[r2SCAN] Cu2CdSnSeS3 (space group Cm): G = 25 GPa, Young's modulus of elasticity = 66 GPa
[r2SCAN] Mn2Fe5Al (12-38) surface (space group R-3m): workfunction = 4.06 eV
[r2SCAN+rVV10 with the gap of HSE06, with independent particles] AgIn2AsTe2 (space group I-4m2): film extinction coefficient at 365 nm = 1.23, n (film, λ = 365 nm) = 3.14
[r2SCAN] FeSb4 (space group C2/m), spin polarisation off: bulk modulus B0 = 78 GPa
[r2SCAN+U] Ba8Mn8O21 (space group Pm), gap: HSE06, wavelength: 589, thickness: 500: calculated Kane parameter Ep for the transition across the lowest direct bandgap = 0.00 eV
[r2SCAN+rVV10] Sc5GeS5 (20-1) surface (space group C2/m): surface energy per unit area = 0.84 J m-2
[r2SCAN] Ti4Al3 (10-11) surface (space group P6/mmm): workfunction = 3.99 eV
[r2SCAN] CuIn2Se4 (space group I-4): r2SCAN resistivity of a square wire of width 8 nm at 300 K, including any spin-orbit correction = 97.5 uOhm cm, τ_Drude (300 K, r2SCAN, SOC-corrected where applicable) = 11.6 fs, phonon contribution to the resistivity at 77 K from Ziman's formula with the r2SCAN functional and any spin-orbit coupling (SOC) correction = 14.02 uOhm cm, Drude plasma frequency calculated with r2SCAN = 2.51 eV, phonon-limited TCR at 300 K (r2SCAN, including any SOC correction) = 0.346 % per K, resistivity anisotropy ρ_max/ρ_min (r2SCAN, with any spin-orbit correction) = 1.07